rhombohedral LiAuH2 (R-3m, #166), +1.5% strain applied along the [0001] axis by r2SCAN → a-axis length 3.194 Å, c-axis length 14.52 Å, volumetric mass density 8.001 g cm⁻³, mean nearest-neighbour (NN) spacing 1.735 Å, shortest center-to-vertex distance in the H coordination polyhedron 1.648 Å, d_max from H to its first coordination shell 1.648 Å
cubic Fr2NaGaF6 (Fm-3m, #225) by r2SCAN → a-axis length 8.833 Å, volumetric mass density 6.292 g cm⁻³, mean nearest-neighbour (NN) spacing 2.222 Å, average F nearest-neighbor distance 1.922 Å